Computed values

compound & symmetry & system & method & mean electronic relative permittivity & long-wavelength refractive index (mean over directions) \\
\hline
scandium orthoarsenate & Pbcn, orthorhombic & - & DFT-PBEsol & 4.663 & 2.159 \\
InAl4SbAs4 & Imm2 & +0.5% biaxial strain in the (001) plane & r2SCAN+D3(BJ)-ATM & 9.372 & 3.061 \\